Calculated properties

DFT-LDA run on ordered AlP0.5As0.5 [P3m1] finished: bulk modulus = 82 GPa